amorphous In-Ga-Zn oxide (In:Ga:Zn = 2:1:3), In atom (bonded to 6 O at 2.12 to 2.38 Å), defect-free, quenched sample 6 by r2SCAN (remark: such values missed their lab check, which had only other elements; a learned potential made the glass) → ¹¹⁵In quadrupolar coupling constant C_Q 177 MHz, asymmetry ηQ of the quadrupole coupling tensor 0.49
wurtzite GaN (P63mc), Sc on Ga's site next to interstitial N, net spin 2 μB at charge +1 and 1 μB at charge 0 by HSE06 + one-dimensional multiphonon theory (remark: from an extrapolated curve; other routes probably dominate; depends on where the coupling is taken; such values missed their lab check badly, and real capture can be far faster) → σn (direct multiphonon, 300 K, q = +1) 2.6e-15 cm², σn (direct multiphonon, 150 K, q = +1) 2.5e-15 cm², σn (direct multiphonon, 450 K, q = +1) 2.5e-15 cm², direct multiphonon electron capture coefficient at room temperature for the defect in charge state +1 6.7e-08 cm³/s, activation energy of the electron capture cross-section near 300 K, charge state +1 0.00 eV
WBr* → W* + Br* on Si-terminated tetragonal WSi2(112) with 14.5 Si/nm² precoverage, slab cell with a surface area of 1.24 nm² by RPBE//rev-vdW-DF2 (remark: the barrier may be too high, as the path starts above the reactants' lowest state; the search may have missed a lower arrangement of the layer) → transition-state destabilisation relative to the clean surface, both energies referenced to the gas (positive = less stable) -0.01 eV
gallium zinc oxide (amorphous, 1 Ga per 2 Zn), Zn atom (bonded to 4 O at 1.89 to 2.04 Å), pristine, quenched model 6 by r2SCAN (remark: such values missed their lab check; a learned potential made the glass) → C_Q (e²qQ/h) of ⁶⁷Zn -20.3 MHz, asymmetry ηQ of the quadrupole coupling tensor 0.60
(101) surface of α-cristobalite SiO2 with 4.9 Q³ silanols/nm², band of the Si-O stretch of OH bonded to Hf and Si (one mode per cell) at the reacting site before the step O-HfCl3* + H2Se → O-HfCl2(SeH)* + HCl (earlier: HfCl4 binds at O-H and loses Cl as HCl), 1.6 nm² per periodic cell by PBEsol (remark: not checked against measurements; less sure, as it couples to atoms that were held) → IR band intensity per simulation cell (electric field along the surface normal) 47 km/mol
bare (110)-oriented Mo, band of the rock of CH3 bonded to three Mo (mixed with the symmetric Mo-C stretch of CH3 bonded to three Mo; the lower in wavenumber of 2 such; one mode per cell) at the reacting site after the step NMe2* → NMe* + CH3* (earlier: NMe2 is adsorbed alone), 1.1 nm² per periodic cell by PBEsol (remark: not checked against measurements; the product may have lower forms) → IR band intensity per simulation cell (electric field along the surface normal) 0.0 km/mol
aqueous Si-Ge scission with HF as the etching species (Si(GeH3)(OH)2-GeH3 cluster for SiGe), with 4 extra explicit water molecules and 1 M etchant, via an associative route by LC-ωPBE-D3(BJ)/SMD//B3LYP-D4 (remark: this method missed its lab check; the change with temperature is unreliable; ωB97M-V's barriers for Ge and SiGe are far above those from measured etch rates) → decadic logarithm of the Eyring–Polanyi rate per bond in s⁻¹ at 80 °C with etchant at 1 mol dm⁻³ 1.0
otherwise clean GaN(10-10) with one Si atom in the nearest like top site that isn't bonded to the site, reaction CH3* + H* → CH4(g) (recombinative desorption) at two bonded surface atoms (Ga-CH3 and N-H), in-plane supercell area 1.32 nm² by transition-state theory on HSE06-D3(BJ)//r2SCAN+rVV10 (remark: r2SCAN+rVV10 missed its lab check on barriers) → log10 of the rate constant in s⁻¹ at 700 °C 1.2, log10 of the rate constant in s⁻¹ at 900 °C 3.2, log10 of the rate constant in s⁻¹ at 1100 °C 4.7